Calculated properties

At the RPBE//rev-vdW-DF2 level, the SiCl adlayer on the Ni/Si-terminated NiSi(010) surface (b < a < c) (surface cell area 1.16 nm²) (remark: not checked against measurements) shows a coverage-dependent average formation energy per adsorbate, θ = 0.9 nm⁻², relative to SiH4, HCl and H2 in the gas phase of -1.42 eV, a coverage-dependent average formation energy per adsorbate, θ = 6.9 nm⁻², relative to SiH4, HCl and H2 in the gas phase of -1.40 eV, a coverage-dependent average formation energy per adsorbate, θ = 7.8 nm⁻², relative to SiH4, HCl and H2 in the gas phase of -1.15 eV and a coverage-dependent average formation energy per adsorbate, θ = 8.7 nm⁻², relative to SiH4, HCl and H2 in the gas phase of -0.91 eV.
At the optB88-vdW//rev-vdW-DF2 level, an adlayer of dmpd on Ru(10-11) (0.93 nm² cell, dmpd: 2,4-dimethylpentadienyl) (remark: not checked against measurements; a forced packing, past saturation) shows an average formation energy per adsorbed species at 3.2 per square nanometre, relative to CH4 and H2 in the gas phase of 5.37 eV.
At the r2SCAN+rVV10//rev-vdW-DF2 level, CH3C(ads) on Rh(211) (surface cell area 1.07 nm²) (remark: the slab's lower magnetic state isn't used) shows an average formation energy per adsorbed species at 0.9 per square nanometre, relative to CH4 and H2 in the gas phase of 1.00 eV, an average formation energy per adsorbed species at 2.8 per square nanometre, relative to CH4 and H2 in the gas phase of 0.99 eV, an average formation energy per adsorbed species at 3.7 per square nanometre, relative to CH4 and H2 in the gas phase of 1.02 eV, an average formation energy per adsorbed species at 5.6 per square nanometre, relative to CH4 and H2 in the gas phase of 1.09 eV, an average formation energy per adsorbed species at 7.5 per square nanometre, relative to CH4 and H2 in the gas phase of 1.20 eV and an average formation energy per adsorbed species at 8.4 per square nanometre, relative to CH4 and H2 in the gas phase of 1.34 eV.
At the optB88-vdW//rev-vdW-DF2 level, SiH-covered Si-terminated CoSi2(111) (surface cell area 1.12 nm²) (remark: not checked against measurements) shows an average formation energy per adsorbed species at 0.9 per square nanometre, relative to SiH4 and H2 in the gas phase of -0.46 eV, an average formation energy per adsorbed species at 2.7 per square nanometre, relative to SiH4 and H2 in the gas phase of -0.67 eV, an average formation energy per adsorbed species at 5.4 per square nanometre, relative to SiH4 and H2 in the gas phase of -0.59 eV, an average formation energy per adsorbed species at 8.1 per square nanometre, relative to SiH4 and H2 in the gas phase of -0.57 eV, an average formation energy per adsorbed species at 9.0 per square nanometre, relative to SiH4 and H2 in the gas phase of -0.49 eV and an average formation energy per adsorbed species at 9.9 per square nanometre, relative to SiH4 and H2 in the gas phase of -0.43 eV.
According to rev-vdW-DF2, Si-terminated C49-TiSi2(021) (unit cell with a < c < b) with an adsorbed layer of NH2 (surface cell area 1.36 nm²) (remark: not checked against measurements; the surface itself rearranges) has an average formation energy per adsorbed species at 11.1 per square nanometre, relative to NH3 and H2 in the gas phase of -0.65 eV, an average formation energy per adsorbed species at 11.8 per square nanometre, relative to NH3 and H2 in the gas phase of -0.58 eV, an average formation energy per adsorbed species at 12.5 per square nanometre, relative to NH3 and H2 in the gas phase of -0.51 eV and an average formation energy per adsorbed species at 14.7 per square nanometre, relative to NH3 and H2 in the gas phase of -0.33 eV.
According to rev-vdW-DF2, an adlayer of Cp on Si-terminated hexagonal MoSi2(10-11) (1.78 nm² cell) (remark: not checked against measurements) has an average formation energy per adsorbed species at 0.6 per square nanometre, relative to CH4 and H2 in the gas phase of 5.33 eV and an average formation energy per adsorbed species at 1.7 per square nanometre, relative to CH4 and H2 in the gas phase of 5.50 eV.
According to r2SCAN+rVV10//rev-vdW-DF2, SiCl-covered Si-terminated NbSi2(10-12) (surface cell area 1.53 nm²) (remark: not checked against measurements; the surface itself rearranges; at best metastable in rev-vdW-DF2) has a coverage-dependent average formation energy per adsorbate, θ = 11.1 nm⁻², relative to SiH4, HCl and H2 in the gas phase of -0.93 eV.
According to optB88-vdW//rev-vdW-DF2, CN(ads) on Mo(321) (surface cell area 1.11 nm²) (remark: the surface itself rearranges; a forced packing, past saturation) has a coverage-dependent average formation energy per adsorbate, θ = 11.7 nm⁻², relative to CH4, NH3 and H2 in the gas phase of 1.40 eV and a coverage-dependent average formation energy per adsorbate, θ = 12.6 nm⁻², relative to CH4, NH3 and H2 in the gas phase of 1.58 eV.